Computed values

crystal  space group  case  theory  median mean free path of heat carriers [nm]  median phonon group velocity (heat-carrying modes) [km/s]  median relaxation time τ of the heat carriers [ps]
Nb2CrO6  C2/c  at T = 600 K  r²SCAN+U  11  3.2  3.3